Computed values

- Ga2Rh3Mg2 [No. 12]: r²SCAN states at the Fermi level per eV per atom of its element (Rh 4d) 0.48, states at the Fermi level per eV per atom of its element (Ga 4s) 0.051, states at the Fermi level per eV per atom of its element (Ga 4p) 0.39
- CuInS2 [P3m1]: r²SCAN mean Bader charge (Cu) 0.53 e, mean Bader charge (In) 1.25 e, mean Bader charge (S) -0.89 e